DD-r2SCANH run on tetragonal ordered RbNa0.5Li0.5Te (space group P-4m2, No. 115) finished: computed band-gap energy = 3.78 eV
HSE06+D3(BJ) run on Hf2ZrV2Se10 (space group C2/m), sheet, 1 layer finished: computed band-gap energy = 0.00 eV
HSE06 run on rhombohedral MoW3Cr9 (space group R3m, No. 160) finished: computed band-gap energy = 0.00 eV
AM05 run on cubic BaSrNiMoO6 (space group F-43m, No. 216) finished: computed band-gap energy = 0.48 eV
HSE06 run on rhombohedral Ta4Nb3 (space group R-3m, No. 166) finished: computed band-gap energy = 0.00 eV
r2SCAN run on Bi2Te3-type In2Te3 finished: computed band-gap energy = 0.00 eV [observed: In2Te3 (F-43m): band gap = 1.0 eV (298 K)]
BEEF-vdW run on monoclinic ScClI2 (space group C2/m, No. 12) finished: computed band-gap energy = 2.03 eV
r2SCAN run on (100) monoclinic LiVF6 surface (space group C2/m, No. 12), 11.3 Å film finished: computed band-gap energy = 3.21 eV